Calculated properties

## Zn3SbI3 (#38)
hybrid DFT (HSE06) results
calculated band gap Eg: 1.86 eV

## TlGeCl2F (#11)
hybrid DFT (HSE06) results
calculated band gap Eg: 3.79 eV

## beta-MnO2 (P42/mnm)
DFT (r2SCAN) results
calculated band gap Eg: 1.03 eV
experiment: band gap = 0.26 eV (β)

## Hf2Ni (#140)
DFT (r2SCAN) results
calculated band gap Eg: 0.00 eV
experiment: band gap = 0 eV (C16, a metal, no gap)

## MgPt3B (P4mm)
DFT (r2SCAN) results
calculated band gap Eg: 0.00 eV

## LiTbCl4 (#88)
r²SCAN+rVV10 results
remark: 4f levels left out
calculated band gap Eg: 5.15 eV

## BePtF6 (#148)
DD-r²SCANH with spin-orbit coupling results
calculated band gap Eg: 6.46 eV

## YRe2BC (#63)
DFT (r2SCAN) results
calculated band gap Eg: 0.00 eV